Calculated properties

When Fe3Al2Ge in P63/mmc is calculated with DFT-r2SCAN, the permittivity at 633 nm (ε1) is 11 and the permittivity at 633 nm (ε2) is 21.